With r2SCAN meta-GGA, we obtain for Au5Sn2 (space group C2/m) a formation energy of -0.04 eV per atom.
Calculations on Ba3ZnRu2O9 (space group P63/mmc) with r2SCAN meta-GGA yield a formation energy of -2.13 eV per atom.
With r²SCANh, we obtain for VTa7Zn8O28 (space group Cm, No. 8) (spin-unpolarized) a formation energy of -2.47 eV per atom.
Calculations on Ca2Zn5Si (space group Cmcm) with r2SCAN meta-GGA yield a formation energy of -0.33 eV per atom.
When In2S3 (I41/amd) is measured, the formation enthalpy is -356 kJ/mol. With HSE06 hybrid DFT, we obtain for In2S3 (space group I41/amd, No. 141) a formation energy of -0.68 eV per atom.
With r2SCAN meta-GGA, we obtain for CaSc2Ti2Rh5 (space group P4/mmm) a formation energy of -0.87 eV per atom.
Calculations on Ti4O (space group Pmmm, No. 47) with r2SCAN meta-GGA yield a formation energy of -1.21 eV per atom.
Calculations on Ta5As4 (space group I4/m, No. 87) with r2SCAN meta-GGA yield a formation energy of -0.60 eV per atom.
With r2SCAN meta-GGA, we obtain for Al3BC3 (space group P63cm, No. 185) a formation energy of -0.22 eV per atom.
Calculations on Y2MgRh2 (space group P4/mbm) with r2SCAN meta-GGA yield a formation energy of -0.69 eV per atom.
Calculations on RuSb7Te16F48 (space group P1, No. 1) with r²SCAN+rVV10 yield a formation energy of -1.96 eV per atom.
Calculations on Al4Ga11YP16 (space group I-42m, No. 121) (spin-unpolarized) with r²SCANh yield a formation energy of -0.61 eV per atom.